Simulation summary

We ran r²SCAN on tetragonal W4Mo5 in I4/mmm and found that its DOS at EF is 0.44 per eV per atom.
When rhombohedral Ca3La4O9 in R3 is calculated with r²SCAN, the effective mass of electrons in the (001) plane is 0.74 mₑ and the conduction-band effective mass along c is 0.80 mₑ.
When Ba2ThPoO6 in R-3 is calculated with r²SCAN shifted to the HSE06 gap+SOC, the RI (long-wavelength limit) is 2.19, the clamped-ion dielectric permittivity ε(∞) is 4.81, the 589 nm refractive index is 2.30, the long-wavelength Δn is 0.032, the optical anisotropy Δn (589 nm) is 0.025 and the Abbe number Vd is 12.
We ran r²SCAN+rVV10 on triclinic BaGa2SiSe6 in P1 and found that its band gap pressure coefficient is -92.9 meV/GPa, its theoretical derivative of the band gap with respect to ln V is 3.19 eV, its theoretical derivative of the smallest direct gap with respect to ln V is 2.76 eV and its bulk modulus B is 34.3 GPa.
When Mg2Au3Ga2 in C2/m is calculated with r²SCAN, the ⟨q_Bader⟩(Mg) is 1.59 e, the ⟨q_Bader⟩(Au) is -1.31 e and the ⟨q_Bader⟩(Ga) is 0.37 e.
When trigonal AuNb2S4 in P3m1 is calculated with r²SCAN+rVV10, the formation energy per atom is -1.0 eV/atom.
We ran r²SCAN+rVV10 on tetragonal Na2Tl3I3Br2 in I4/mmm and found that its theoretical E_gap is 2.6 eV.
When tetragonal Ti2MoFe5B2 in P4/mbm is calculated with r²SCAN, the mean atomic volume is 11 Å³ per atom.